Compound & System & Method & Remark & Gibbs energy barrier at 25 °C (largest rise from the reactants or any minimum reached first) [kJ/mol] & Log10 of the Eyring rate per bond in s⁻¹ (25 °C, 1 mol/L of etchant) \\
\hline
aqueous oxidation of the Si-Si bond of Si(NH2)3-SiH3 (a cluster model of silicon-rich nitride) by HO2⁻ & explicit solvation by 3 extra waters, 1 molar etchant, oxidation in more than one elementary step & r2SCAN-D4/SMD//B3LYP-D4 & this method missed its lab check & 35.7 & 6.5 \\